With DFT-r2SCAN, we obtain for Hf2TiPd4P4 [Pm] an elastic constant (C11) of 206 GPa, an elastic constant (C12) of 117 GPa, an elastic constant (C13) of 105 GPa, an elastic constant (C22) of 227 GPa, an elastic constant (C23) of 120 GPa and an elastic constant (C33) of 288 GPa.